Calculated properties

| Compound | Symmetry | Case | Method | Remark | Result | experiment |
|---|---|---|---|---|---|---|
| Mo3S5Te | - | V(Mo)[0] (next to 6 S) in a sheet, 27 atoms/cell | HSE06 | doubtful | work function 4.9 eV | - |
| Mg6SiO8 | Fm-3m, no. 225 | V(Mg)[0], 60 atoms/cell | HLE16 | - | net spin moment of the cell 2 μB; largest spin moment on one atom 0.261 μB | - |
| Ti3AlO | Cmcm, no. 63 | - | PBEsol | - | volume 14 Å³/atom | - |
| Mn4FeNi5 | C2/m, no. 12 | (100) facet, 11.5 Å slab | r2SCAN | - | net magnetic moment 2.3 μB/atom | - |
| rock-salt ZrN | Fm-3m | - | r2SCAN | - | lattice constant a 4.586 Å | a = 4.567 Å (NaCl type) |
| MoPtPd | Imm2, no. 44 | (010) facet, 9.8 Å slab | r2SCAN | - | work function 4.7 eV | - |
| Sr2Ag5Zn5 | Pmmm, no. 47 | - | PBEsol | - | density of states within about 0.4 eV of the Fermi level 0.435 states/eV per atom | - |
| CaCoPdGe2 | I-4m2, no. 119 | V(Pd)[0], 25 atoms/cell | r2SCAN | - | mean outward shift of the defect site's first shell of neighbours -0.363 Å; largest shift of a host atom 0.374 Å | - |